formula  case  functional  remark  sum of the sphere-projected local magnetic moments on the HCl at 314.8 fs [μB]  sum of the sphere-projected local magnetic moments on the HCl at 383.8 fs [μB]
(0001) surface of α-quartz SiO2 bearing 9.7 geminal silanols per nm², with 4.2 HCl per nm² added  recoil ejection of HCl from the surface, HCl launched outward along the normal with 0.381 eV, all its atoms at one velocity, no covalent anchoring, H sitting 0.93 Å lower than the highest atom, cell area 1.44 nm², 0 K, one run  r2SCAN molecular dynamics  may be off, as the trajectory didn't conserve energy well  0.00  0.00